Computed values

| Formula | Case | Method | Remark | Result |
|---|---|---|---|---|
| Cu | Mn-vacancy complex (Mn_Cu–V_Cu), minimum-energy geometry along the jump path | PBEsol | a rival form or path lies close; this method missed its lab check | Ω_rel -1.7 Å³ |
| Si | vacancy–H defect pair (V_Si–H_i), lowest formation energy configuration for each q | r2SCAN | the spin is unsure | relaxation volume ΔV_rel of the -1 charge state, Fermi energy at the valence band edge -7.2 Å³; defect relaxation volume in charge state -1 at EF = E_CBM -4.4 Å³; sensitivity of the defect formation energy to biaxial tensile strain in the (001) plane, charge state -1, electron chemical potential at the VBM 55 meV/%; rate of change of the formation energy with uniaxial-stress tensile strain along [110], q = -1, Fermi energy at the valence band edge, lowest value over orientations -2 meV/%; max. dE_f/dε over orientations (uniaxial stress ∥ [110], tensile ε > 0, q = -1, EF = E_VBM) 53 meV/% |